Calculated properties

Calculations on a (100)-oriented tetragonal Gd2CuO4 surface [I4/mmm, no. 139] (5.8 Å film) with GGA-PBEsol yield a surface formation energy of 1.31 J/m^2.
With r²SCAN, we obtain for a (010)-oriented monoclinic Cs2Cd2OSe2 surface [C2/m, no. 12] (8.7 Å film) a surface formation energy of 0.40 J/m^2.
With MACE-MPA-0 (machine-learned potential), we obtain for a (10-10)-oriented hexagonal IrNi5 surface [P-62m, no. 189] (11.3 Å film) a surface formation energy of 2.36 J/m^2.
With r2SCAN+SOC, we obtain for a (010)-oriented orthorhombic Mo3GeSi5 surface [Imm2, no. 44] (9.6 Å film) a surface formation energy of 2.89 J/m^2.